Task: estimate the HSE06 on r2SCAN geometries result for a Zn atom (bonded to 4 O; 2.52 Å from the defect) at interstitial H (charge +1; as a hydroxyl; nearest metals Zn at 2.5 Å, Zn at 2.5 Å, In at 2.8 Å, In at 2.8 Å and Ga at 2.9 Å) in low-density a-InGaZnO₄ model with ρ = 5.24 g·cm⁻³ (remark: such values missed their lab check; a learned potential made the glass; includes a lasting rearrangement of the glass).
Answer: nuclear quadrupole coupling constant C_Q of ⁶⁷Zn 29.4 MHz

Q: What does r2SCAN+rVV10 give for a surface O atom (bonded to 3 Zn, and to Zn of the adsorbate; level with the adsorbate-free surface's top heavy atom) beside the adsorbed product of the step O-H* + ZnEt2 → O-ZnEt* + C2H6 on hydroxylated wurtzite ZnO(0001), with 5.6 bridging OH per nm² (coverage 0.92 per nm²) (remark: the slab has an unscreened polarization field; the product may have lower forms)?
A: The shortest O-Zn bond distance is 2.02 Å, the longest O–Zn bond length is 2.19 Å and the length of the O-Zn bond to the adsorbed species is 1.87 Å.

Q: What does DFT (r2SCAN) give for La–Ce co-doped polar o-phase HfO₂ (Pca2_1) with La on 6.25% and Ce on 3.12% of cation sites, compensated by vacancies on 1.56% of O sites (stress-free, one quasi-random Hf29La2CeO63 cell) (remark: not checked against measurements)?
A: The bulk modulus (Voigt–Reuss–Hill average) is 201 GPa and the arithmetic mean of the Voigt and Reuss shear moduli is 101 GPa.

Q: What does r2SCAN on HSE06 geometries give for In on Si's site next to a vacancy of Si in diamond cubic Si (Fd-3m) (charge 0, spin 1/2, about C2h symmetry) (remark: sensitive to the k-mesh)?
A: The total net spin on indium atoms is -0.01 electrons and the total net spin on silicon atoms is 1.01 electrons.

Task: estimate the scalar-relativistic r2SCAN result for the isolated neutral P–Co diatomic system (lowest electronic state found).
Answer: highest occupied molecular orbital energy at a separation of 0.2 Å -5.62 eV, highest occupied molecular orbital energy at a separation of 0.25 Å -4.14 eV, highest occupied molecular orbital energy at a separation of 0.3 Å -3.75 eV, highest occupied molecular orbital energy at a separation of 0.35 Å -1.94 eV, highest occupied molecular orbital energy at a separation of 0.4 Å -5.25 eV and highest occupied molecular orbital energy at a separation of 0.45 Å -4.61 eV

Q: What does r2SCAN ΔSCF give for a Mo atom (bonded to 1 O at 2.14 Å, 8 Mo at 2.64 to 3.17 Å and 1 Nb at 3.13 Å; bonded to the added Nb; in the electrode's outer plane) at Nb on Al's site (2.1 Å into the amorphous Al2O3 from the electrode's outer plane) in a stack of Mo(110)/a-Al₂O₃/Mo(110) stack with 6.2 extra O atoms per nm² (remark: atoms' shifts narrowly missed their lab check; one small model of the interface; the stack has a lower, rebuilt form)?
A: The Mo 3d5/2 core-electron binding energy (CEBE) from the Fermi level, with one-line calibration to experiment is 228.08 eV and the E_B(Mo 3d) − mean E_B(Mo 3d, defect-free electrode interior) is 0.01 eV.

Q: What does B3LYP-D4/C-PCM with no outer waters give for the aqueous [Zn(C₂H₄O₇P₂)(H₂O)₃]²⁻ ion (distorted trigonal bipyramidal, singlet, ligand bound by 2 phosphoryl O, protonated at alcohol O; ligand, in any protonation state: 1-hydroxyethane-1,1-diphosphonate)?
A: The r(O–H) for the most positive H is 0.971 Å, the ZPE is 418.5 kJ/mol and the coordination number of the Zn center is 5.

Q: What does DFT-PBEsol give for the fcc Ir(111) / Si-terminated fluorite NiSi2(111) junction (listed from the bottom up, matched at 13:7 surface cells, strained by up to 1.4%, each crystal's close-packed rows turned from the last one's by 5°) (remark: the same calculation in r2SCAN missed its lab check; an idealized interface)?
A: The W_adh, NiSi₂ on Ir is 3.81 J m-2.

Q: What does r2SCAN+rVV10 give for SiBr4 adsorbed on fluorinated monoclinic HfO2(-111), with 18.3 F per nm² (coverage 0.76 per nm², intact) (remark: the surface is metastable, as it has a lower form)?
A: The net Bader charge of the adsorbate is 0.06 e and the adsorption-induced vacuum level shift is -0.18 eV.

Task: estimate the HSE06 on r2SCAN geometries result for an H atom (neighbours In at 1.84 Å (which has 5 O), In at 1.90 Å (5 O); nearest O at 2.52 and 2.56 Å) at interstitial H (charge -1; as H on metal; nearest metals In at 1.8 Å, In at 1.9 Å, Ga at 2.7 Å, Ga at 3.2 Å and In at 3.4 Å) in amorphous mixed oxide of indium, gallium and zinc in the atomic proportions 2:2:1 (remark: such values missed their lab check, which had only other elements; a learned potential made the glass; usually not the lowest form at this charge).
Answer: nuclear quadrupole coupling constant C_Q of ²H 0.065 MHz and η (EFG) 0.31

Task: estimate the r2SCAN+rVV10//rev-vdW-DF2 result for CCN adsorbed on Ir(211) (remark: the same calculation in rev-vdW-DF2 missed its lab check).
Answer: E_f [CH₄(g)/NH₃(g)/H₂(g) reference] 3.74 eV

Task: estimate the scalar-relativistic Hartree-Fock result for an isolated pair of neutral Y and In atoms (lowest electronic state found, head-on collision, by centre-of-mass energy) (remark: not checked against measurements).
Answer: minimum internuclear distance at a collision energy of 1000 eV 0.693 Å and minimum internuclear distance at a collision energy of 3000 eV 0.4876 Å